SnSTe in P3m1, Cl substituting for S (site 1 of 2), 1 in 8 / PBE+D3(BJ) / near-Fermi-level density of states (DOS, window half-width ≈ 0.4 eV) 0.483 states/eV per atom
ordered Ta₀.₇₅Nb₀.₂₅C in P-6m2, no. 187 / MS2 / near-Fermi-level density of states (DOS, window half-width ≈ 0.4 eV) 0.387 states/eV per atom
BW in C2/c, no. 15, neutral B vacancy (V_B), 32-atom host supercell / DFT-PBE / near-Fermi-level density of states (DOS, window half-width ≈ 0.4 eV) 0.335 states/eV per atom
La₇PdRuTe₂ in Cm, no. 8, neutral La vacancy (V_La) (site 1 of 7), 33-atom host supercell / r2SCAN+rVV10 (remark: doubtful: the average over energy may be far from the value at the Fermi level itself, and can even change the other way) / near-Fermi-level density of states (DOS, window half-width ≈ 0.4 eV) 0.925 states/eV per atom